PtS2 (space group P-3m1), +0.8% uniaxial strain along [1-100] by PET-MAD-S 1.6+D3(BJ) (machine-learned potential) (remark: doubtful: it relaxed to a cell whose proportions differ from the given one's by over 8%) -> lowest ω_opt(Γ) (< 0 if imaginary) 302.7 cm-1
ZnVCrO4 (space group Imma) by PET-OMat-S (machine-learned potential) -> lowest ω_opt(Γ) (< 0 if imaginary) 165.8 cm-1
HfSSe (space group P3m1), under biaxial strain of +1.5% in the (0001) plane, other dimensions fixed by vdW-DF -> lowest ω_opt(Γ) (< 0 if imaginary) 89.19 cm-1
GeTiO4 (space group F-43m), -3% isotropic strain within the (001) plane by GGA-PBE -> lowest ω_opt(Γ) (< 0 if imaginary) -94.32 cm-1, relative permittivity εr (electronic contribution, averaged over directions) 2.651, static refractive index n(0) averaged over directions 1.628, optical birefringence (extraordinary minus ordinary) 0.050
1T-RhTe2 (space group P-3m1), +2.4% isotropic strain within the (0001) plane by GGA-PBEsol -> lowest ω_opt(Γ) (< 0 if imaginary) 108.9 cm-1
ZrTi6N7 (space group C2/m) by PET-OMAD-S (machine-learned potential) -> lowest ω_opt(Γ) (< 0 if imaginary) 176.4 cm-1
MgZrO3 (space group Amm2) by rigid-ion Morse (force field) (remark: doubtful: it relaxed to a cell whose proportions differ from the given one's by over 8%) -> lowest ω_opt(Γ) (< 0 if imaginary) -169.5 cm-1
alpha-GaN, ε_[1-100] = +2%, uniaxial by Stillinger-Weber (force field) -> lowest ω_opt(Γ) (< 0 if imaginary) 170.2 cm-1